First-principles data

When Ni2C (space group I4/mcm) is calculated with r2SCAN, the mean nearest-neighbor separation is 2.069 Å, the cell length a is 4.700 Å, the c-axis length is 4.708 Å and the average distance from the Ni site to its 4 nearest neighbors is 2.069 Å.
When In3Al2As5 (space group R3m) (+4.5% uniaxial strain along [0001], other dimensions held) is calculated with r2SCAN, the mean nearest-neighbor separation is 2.583 Å, the shortest center-to-vertex distance in the Al coordination polyhedron is 2.517 Å and the largest Al–ligand distance in the first coordination shell is 2.556 Å.
We ran r2SCAN on RbKP2F8 (space group C2) (on the lattice of RbKAs2F8) and found that its mean nearest-neighbor separation is 1.882 Å and its average distance from the P site to its 4 nearest neighbors is 1.710 Å.
We ran r2SCAN+D3(BJ) on As2OSeS (space group P1) (-2.4% biaxial strain in the (010) plane, other dimensions held) and found that its mean nearest-neighbor separation is 2.113 Å, its shortest center-to-vertex distance in the As coordination polyhedron is 1.790 Å and its largest As–ligand distance in the first coordination shell is 2.515 Å.
When Lu2AgSn (space group Fm-3m) (on the lattice of Y2AgSn) is calculated with r2SCAN, the mean nearest-neighbor separation is 3.197 Å and the average distance from the Lu site to its 8 nearest neighbors is 3.197 Å.
When SrPtTeO6 (space group P312) (-4.5% biaxial strain in the (0001) plane, other dimensions held) is calculated with r2SCAN, the mean nearest-neighbor separation is 1.974 Å, the shortest center-to-vertex distance in the O coordination polyhedron is 1.911 Å and the largest O–ligand distance in the first coordination shell is 1.975 Å.
When Sr3Bi2Se4Te2 (space group R-3m) (on the lattice of Sr3Bi2S4Te2) is calculated with r2SCAN+D3(BJ), the mean nearest-neighbor separation is 3.026 Å and the average distance from the Se site to its 6 nearest neighbors is 3.049 Å.
We ran r2SCAN on Rb3BAs2 (space group C2/c) (+3.6% shear strain between [001] and [010]) and found that its mean nearest-neighbor separation is 2.599 Å, its shortest center-to-vertex distance in the B coordination polyhedron is 1.869 Å and its largest B–ligand distance in the first coordination shell is 1.870 Å.
When Ir4GeSi (space group P4/mmm) (on the lattice of Ni4GeSi) is calculated with r2SCAN, the mean nearest-neighbor separation is 2.296 Å and the average distance from the Ir site to its 9 nearest neighbors is 2.483 Å.
We ran r2SCAN on InAu2Sb (space group Pm) (+1.5% uniaxial strain along [010], other dimensions held) and found that its mean nearest-neighbor separation is 2.805 Å, its shortest center-to-vertex distance in the Sb coordination polyhedron is 2.811 Å and its largest Sb–ligand distance in the first coordination shell is 2.921 Å.
When SrNiAgGa (space group R3m) (on the lattice of SrNiCuGa) is calculated with r2SCAN, the mean nearest-neighbor separation is 2.633 Å and the average distance from the Ag site to its 6 nearest neighbors is 2.602 Å.
We ran PBEsol on BaPdP (space group P63/mmc) (on the lattice of BaCuP) and found that its mean nearest-neighbor separation is 2.686 Å and its average distance from the Pd site to its 3 nearest neighbors is 2.380 Å.
When K2Ca2BiAs (space group P4mm) (+1.5% biaxial strain in the (001) plane, other dimensions held) is calculated with r2SCAN, the mean nearest-neighbor separation is 3.200 Å, the shortest center-to-vertex distance in the Bi coordination polyhedron is 3.199 Å and the largest Bi–ligand distance in the first coordination shell is 3.472 Å.
We ran r2SCAN on CdPb3S2Se2 (space group Pmm2) (on the lattice of MgPb3S2Se2) and found that its mean nearest-neighbor separation is 2.901 Å and its average distance from the Cd site to its 6 nearest neighbors is 2.884 Å.
When ScZrN2 (space group P4/mmm) (-1.5% uniaxial strain along [110], other dimensions held) is calculated with r2SCAN, the mean nearest-neighbor separation is 2.237 Å, the shortest center-to-vertex distance in the N coordination polyhedron is 2.237 Å and the largest N–ligand distance in the first coordination shell is 2.271 Å.
When Pb3SnS4 (space group R-3m) (on the lattice of Pb3SnSe4) is calculated with r2SCAN, the mean nearest-neighbor separation is 3.062 Å and the average distance from the S site to its 6 nearest neighbors is 3.070 Å.
We ran r2SCAN on MgAg4Zn2Ga (space group P4/mmm) (on the lattice of MgPd4Zn2Ga) and found that its mean nearest-neighbor separation is 2.669 Å and its average distance from the Ag site to its 12 nearest neighbors is 2.749 Å.
We ran r2SCAN on CsNiH (space group Cmcm) (on the lattice of FrNiH) and found that its mean nearest-neighbor separation is 2.128 Å and its average distance from the Cs site to its 6 nearest neighbors is 3.277 Å.
When rhombohedral Sb2Te3 (space group R-3m) (+1.6% uniaxial strain along [1-100], other dimensions held) is calculated with r2SCAN+D3(BJ), the mean nearest-neighbor separation is 3.036 Å, the shortest center-to-vertex distance in the Te coordination polyhedron is 3.002 Å and the largest Te–ligand distance in the first coordination shell is 3.177 Å.
When Rb2AsF5 (space group I4mm) (on the lattice of Cs2AsF5) is calculated with HSE06, the mean nearest-neighbor separation is 2.179 Å and the average distance from the Rb site to its 10 nearest neighbors is 3.239 Å.
When InAlGa2TeSe3 (space group Cm) (+1.6% biaxial strain in the (100) plane, other dimensions held) is calculated with r2SCAN+D3(BJ), the mean nearest-neighbor separation is 2.534 Å, the shortest center-to-vertex distance in the In coordination polyhedron is 2.587 Å and the largest In–ligand distance in the first coordination shell is 2.773 Å.
When Al3PAs2 (space group P63mc) (on the lattice of Ga3PAs2) is calculated with r2SCAN, the mean nearest-neighbor separation is 2.408 Å and the average distance from the Al site to its 4 nearest neighbors is 2.423 Å.
We ran r2SCAN+D3(BJ) on hexagonal HgO (+1.5% biaxial strain in the (11-20) plane) (remark: doubtful) and found that its mean nearest-neighbor separation is 2.033 Å, its shortest center-to-vertex distance in the Hg coordination polyhedron is 2.033 Å and its largest Hg–ligand distance in the first coordination shell is 2.035 Å.
We ran r2SCAN on CoB2 (space group P63/mmc) (on the lattice of RuB2) and found that its mean nearest-neighbor separation is 1.953 Å and its average distance from the Co site to its 8 nearest neighbors is 2.206 Å.
We ran r2SCAN on YBi3O4Se2 (space group Amm2) (+1% biaxial strain in the (001) plane, other dimensions held) and found that its mean nearest-neighbor separation is 2.478 Å, its shortest center-to-vertex distance in the Se coordination polyhedron is 3.214 Å and its largest Se–ligand distance in the first coordination shell is 3.910 Å.
We ran r2SCAN on HfAgPtZn (space group I-4m2) (on the lattice of HfRhPtZn) and found that its mean nearest-neighbor separation is 2.751 Å and its average distance from the Ag site to its 12 nearest neighbors is 2.811 Å.
When Sn2TaSe4Te2 (space group C2/m) (+1% biaxial strain in the (001) plane, other dimensions held) is calculated with rVV10, the mean nearest-neighbor separation is 2.735 Å, the shortest center-to-vertex distance in the Se coordination polyhedron is 2.652 Å and the largest Se–ligand distance in the first coordination shell is 2.865 Å.
When TaNi2Si2 (space group I4/mmm) (on the lattice of HfNi2Si2) is calculated with r2SCAN, the mean nearest-neighbor separation is 2.371 Å and the average distance from the Ta site to its 16 nearest neighbors is 2.958 Å.
We ran HSE06 on CaPtWO6 (space group P312) (on the lattice of SrPtWO6) and found that its mean nearest-neighbor separation is 2.002 Å and its average distance from the Ca site to its 6 nearest neighbors is 2.510 Å.
When monoclinic Ga2S3 (space group Cc) (-1.2% biaxial strain in the (001) plane) is calculated with r2SCAN (remark: doubtful: two programs disagree under PBEsol), the mean nearest-neighbor separation is 2.243 Å, the shortest center-to-vertex distance in the Ga coordination polyhedron is 2.197 Å and the largest Ga–ligand distance in the first coordination shell is 2.329 Å.
When Ag2TlBiCl6 (space group R3) (+3% biaxial strain in the (0001) plane, other dimensions held) is calculated with r2SCAN, the mean nearest-neighbor separation is 2.745 Å, the shortest center-to-vertex distance in the Cl coordination polyhedron is 2.664 Å and the largest Cl–ligand distance in the first coordination shell is 3.247 Å.
We ran PBEsol on SrCuSn (space group P63/mmc) (on the lattice of SrCuGe) and found that its mean nearest-neighbor separation is 2.699 Å and its average distance from the Sn site to its 3 nearest neighbors is 2.390 Å.